First-principles data

* AgSc3C (Imma): r2SCAN meta-GGA small-sphere absorption in water over the 400–700 nm range 16 μm²/μm³, small-sphere absorption in water over the 700–1350 nm range 7.3 μm²/μm³
* Pt3Ru3Nb2 (Pmmm): r2SCAN meta-GGA small-sphere absorption in water over the 400–700 nm range 6.5 μm²/μm³, small-sphere absorption in water over the 700–1350 nm range 2.7 μm²/μm³
* La6As3TeSe2 (C2/m): r2SCAN+rVV10 small-sphere absorption in water over the 400–700 nm range 8.5 μm²/μm³, small-sphere absorption in water over the 700–1350 nm range 21 μm²/μm³
* YPt2Sn (P21/m): r2SCAN meta-GGA small-sphere absorption in water over the 400–700 nm range 19 μm²/μm³, small-sphere absorption in water over the 700–1350 nm range 4.5 μm²/μm³
* Ni3ScC (Pm-3m): r2SCAN meta-GGA small-sphere absorption in water over the 400–700 nm range 13 μm²/μm³, small-sphere absorption in water over the 700–1350 nm range 9.1 μm²/μm³
* AlGa6Mg3 (Immm): r2SCAN meta-GGA small-sphere absorption in water over the 400–700 nm range 5.8 μm²/μm³, small-sphere absorption in water over the 700–1350 nm range 1.9 μm²/μm³
* IrNiSrB2 (I-4m2): r2SCAN meta-GGA small-sphere absorption in water over the 400–700 nm range 20 μm²/μm³, small-sphere absorption in water over the 700–1350 nm range 8.6 μm²/μm³
* Sc6BiSe2S3 (C2/m): r2SCAN meta-GGA small-sphere absorption in water over the 400–700 nm range 24 μm²/μm³, small-sphere absorption in water over the 700–1350 nm range 10 μm²/μm³
* CuCo3Sc4 (P4/mmm): r2SCAN meta-GGA small-sphere absorption in water over the 400–700 nm range 14 μm²/μm³, small-sphere absorption in water over the 700–1350 nm range 8.2 μm²/μm³
* Sn2PdNiLa (P4/nmm): r2SCAN meta-GGA small-sphere absorption in water over the 400–700 nm range 21 μm²/μm³, small-sphere absorption in water over the 700–1350 nm range 7.7 μm²/μm³
* PtFeV2N (P4/mmm): r2SCAN meta-GGA small-sphere absorption in water over the 400–700 nm range 14 μm²/μm³, small-sphere absorption in water over the 700–1350 nm range 4.7 μm²/μm³
* hafnium ditelluride (P6_3mc): r2SCAN+rVV10 small-sphere absorption in water over the 400–700 nm range 19 μm²/μm³, small-sphere absorption in water over the 700–1350 nm range 2.3 μm²/μm³
* NiGe4 (P4/mmm): r2SCAN+rVV10 small-sphere absorption in water over the 400–700 nm range 11 μm²/μm³, small-sphere absorption in water over the 700–1350 nm range 3.1 μm²/μm³
* ZnCo2La (R-3m): r2SCAN meta-GGA small-sphere absorption in water over the 400–700 nm range 18 μm²/μm³, small-sphere absorption in water over the 700–1350 nm range 4.1 μm²/μm³
* La4SeBr5 (C2/m): r2SCAN+rVV10 small-sphere absorption in water over the 400–700 nm range 33 μm²/μm³, small-sphere absorption in water over the 700–1350 nm range 13 μm²/μm³
* Ga4La3Si4 (C2/m): r2SCAN meta-GGA small-sphere absorption in water over the 400–700 nm range 14 μm²/μm³, small-sphere absorption in water over the 700–1350 nm range 4.9 μm²/μm³